We ran HISS on Ba$_{19}$Se$_{21}$ (space group P-1) and found that its theoretical HISS band gap is 2.39 eV.
When Ti$_{3}$Cu$_{2}$Hg$_{2}$Zn$_{2}$ (space group I4/mmm) is calculated with r²SCAN (remark: the magnetic order is undecided), the magnetization M is 0.31 μB/atom.
When Ca$_{2}$BiI (space group C2/c) is calculated with r²SCAN+rVV10, the formation energy per atom is -1.37 eV atom⁻¹.
We ran the study of doping limits (r²SCAN+rVV10, against HSE06's band edges) on SrZnAsF (space group R-3m) and found that its p-type Fermi level limit above E$_{v}$ is -0.78 eV and its depth of the n-type pinning level below the bottom of the conduction band is 0.94 eV.
We ran r²SCAN+U on a neutral vacancy on the oxygen sublattice in NiSnO$_{3}$ (space group R-3) and found that its net moment change per monovacancy (ΔM$_{vac}$) is 0.00 Bohr magnetons.
We ran PBEsol on Nb5Ge3 (space group I4/mcm) and found that its formation energy per atom is -0.55 eV atom⁻¹.
We ran r²SCAN on Zr$_{19}$VSb$_{12}$N$_{3}$Te (space group P312) and found that its formation energy per atom is -0.96 eV atom⁻¹.
We ran the study of doping limits (r²SCAN+rVV10, against HSE06's band edges) on RbTlIn2Te4 (space group P4/mcc) and found that its p-type Fermi level limit above E$_{v}$ is -0.05 eV and its depth of the n-type pinning level below the bottom of the conduction band is 0.17 eV.